DFT results

Crystal & Space group & System & Functional & Remark & Result \\
\hline
Ca4Cr6O13 & I-43m, No. 217 & - & PBE+U & - & cell parameter a 9.183 Å \\
WPb2 & P6222, No. 180 & +2% (0001) biaxial strain, out-of-plane dimension fixed & EAM (force field) & - & energy difference ΔE with respect to the unstrained lattice 14.77 meV per atom; mean in-plane stress σ∥ (positive = tensile) 4.353 GPa \\
Mg2CdZnS4 & P4/mmm, No. 123 & - & RPBE & doubtful & DOS within ~0.2 eV of EF 0.041 states/eV per atom \\
RbLiAu2 & P4/mmm, No. 123 & - & PBE+D3(BJ) & - & DOS within ~0.2 eV of EF 0.206 states/eV per atom \\
TaNbAsP & Imm2, No. 44 & - & GGA-PBEsol & - & volume per atom 16.3 Å³/atom \\
PbCdGeS4 & I-4, No. 82 & - & GLLB-SC & - & CBM effective mass 1.08 m₀ \\
PbVO3 & P4mm, No. 99 & - & GGA-PBEsol & doubtful: the gap is so narrow that the bands may be inverted & CBM effective mass 2.92 m₀ \\
Pt2Al3 & P-3m1, No. 164 & pressure: 10 GPa & WC & - & DOS within ~0.2 eV of EF 0.167 states/eV per atom \\